First-principles data

According to PBEsol, tetragonal In3 Mn4 W1 [P4/mmm, #123] has a cell volume per atom of 15.3 A^3/atom.
According to PBEsol, W2Cu [P63/mmc] has an electronic density of states near the Fermi level (within about 0.2 eV) of 0.588 states/eV per atom.